Simulation summary

| Compound | Symmetry | System | Functional | Remark | Result |
|---|---|---|---|---|---|
| gaseous B(OMe)3 | - | name: trimethoxyborane | G0W0@ωB97X-D3(BJ)//ωB97X-D3(BJ) | - | EB of occupied level 7 (numbered from the HOMO, degenerate levels grouped) 15.5 eV; EB of occupied level 8 (numbered from the HOMO, degenerate levels grouped) 16.3 eV; EB of occupied level 9 (numbered from the HOMO, degenerate levels grouped) 17.2 eV; EB of occupied level 10 (numbered from the HOMO, degenerate levels grouped) 18.0 eV |
| amorphous phase of In-Ga-Zn-O with 2:1:1 cation stoichiometry | - | O atom (bonded to 1 In and 2 Ga at 1.80 to 2.20 Å), defect-free, melt-quenched sample 8 | r2SCAN | such values missed their lab check; a learned potential made the glass; the sign means little, as η is near 1 | electric quadrupole coupling constant C_Q of the O-17 nucleus 4.77 MHz; electric field gradient asymmetry parameter 0.95 |
| the gas-phase ligand exchange Nb(CH3)F4 + Al(CH3)3 → Nb(CH3)2F3 + Al(CH3)2F | - | - | PW6B95-D3(BJ)//ωB97X-D3(BJ) | not checked against measurements | heat of reaction ΔH at 298 K -35.1 kJ/mol |
| Si2Cl6/GaN(10-10), clean surface | - | 1.01 intact molecules per nm² | RPBE-D3//r²SCAN+rVV10 | not checked against measurements; partly dissociated, with a bond stretched by over 18%; at best metastable, as a reacted form is lower in r2SCAN+rVV10 | adsorption energy, negative when adsorption is favourable -2.00 eV |
| beta-Ga2O3 | C2/m | Be substitutional on Ga, charge +1, spin 1, on the Ga site with 4 O at a mean 1.84 Å, about C1 symmetry, nucleus: Ga with 6 O at 1.92 to 2.15 Å, 2.15 Å from the atom with the most spin, mean of 2 alike | DD-PBE0 on HSE06 geometries | a lower, rearranged state exists | ⁶⁹Ga quadrupole coupling constant 27.3 MHz; net spin within the atom's Voronoi cell -0.006 electrons |
| AlN(10-10) slab with a single H adsorbed on every top-layer N and a single OH on every top-layer Al | - | band of the O-H stretch of OH bonded to Al (one mode per cell) at the reacting site after the step O-H* + MoO2Cl2 → O-MoO2Cl* + HCl, cell area 0.9 nm² | rev-vdW-DF2 | not checked against measurements; the product may have lower forms | integrated IR absorption intensity per cell, polarised along the surface normal 18 km/mol |
| the reaction Al(CH3CH(CH2)CH3)Cl2* → AlCl2* + CH3CH(CH2)CH3* on Al/Cu-terminated η2-CuAl(001) (axes b < c < a) | - | - | rev-vdW-DF2 | this method puts whole depositions too far uphill | reaction energy with each species adsorbed separately 0.24 eV |
| gaseous Nb2(OiPr)8(OMe)2 in the saturated vapor over solid Nb2(OiPr)8(OMe)2 | - | molecular crystal, space group P-1, 1 formula unit per primitive cell, hypothetical packing copied from the Ta analogue | r²SCAN+rVV10//rev-vdW-DF2 | the same calculation in rev-vdW-DF2 missed its lab check on differences between like compounds; melting and decomposition are ignored; a very soft mode may overstate the entropy and pressure | vapor mole fraction yi at P_sat = 1 Torr 0.021 |